DFT results

ScMnGe (P-62m), (10-10) face, 22.6 Å thick film
functional: r2SCAN
electronic density of states near the Fermi level (within about 0.2 eV): 0.606 states/eV per atom
DOS spin polarization near EF: -34.71 %
largest local magnetic moment (spin contribution): 4.103 Bohr magnetons

wurtzite-derived β-CuGaO₂, sulfur-on-oxygen substitution (site 2 of 2), 1 in every 16 substituted
functional: PBEsol+D3(BJ)
calculated energy gap between occupied and unoccupied states: 0.110 eV